DFT results

- TiAlO3 (P63/mmc): GGA-PBEsol cell volume per atom 10.2 Å3/atom